Computed values

Mg4Hg4S5Se3 (R3m) by PET-OMat-S (machine-learned potential) -> lowest optical phonon frequency at Γ (imaginary shown as negative) 16.20 cm-1
SrCaHf2O6 (P4/mmm) by GGA-PBE -> cell volume per atom 14.0 Å³/atom
WMoS2Se2 (P-6m2) by r2SCAN+D3(BJ)-ATM -> formation energy -0.86 eV per atom
ZrTi3O8 (P-4m2), ε_[110] = -1.5%, uniaxial by GFN1-xTB (tight binding) -> cell volume per atom 10.9 Å³/atom
Ba3ZrTi2O9 (Cmm2), +1.6% (100) biaxial strain, out-of-plane dimension fixed by GGA-PBEsol (remark: doubtful) -> hole effective mass m_h* harmonically averaged over directions 1.260 m0
Ir2Ag3Cu11 (P3m1) by GGA-PBE (remark: doubtful: it includes the strain energy of another functional's geometry) -> formation energy 0.16 eV per atom
PtPdNi2Si4 (Pm) by GGA-PBEsol -> lattice parameter along the a axis 5.350 Å, length of lattice vector b 3.414 Å, cell parameter along the c axis 5.803 Å, crystal density 8.321 g cm⁻³, ⟨d_NN⟩ 2.321 Å, angle between the a and c axes of the conventional cell 90.05 deg
CSi2N4 (P21/m) by PET-OMAD-S (machine-learned potential) -> K_0 261 GPa
KCr2Mn6O16 (P-1) by PBE+U -> largest atomic spin magnetic moment 3.230 Bohr magnetons
WReS2Se2 (P-6m2) by LDA -> formation energy -0.53 eV per atom
SiC (Imm2), -3% (001) biaxial strain by GGA-PBEsol -> strain energy 25.08 meV per atom, direction-averaged in-plane stress σ_ip (positive for tension) -12.27 GPa
CdZn3S2Se2 (P3m1), -1.2% (0001) biaxial strain by LDA -> conduction-band effective mass 0.08 m0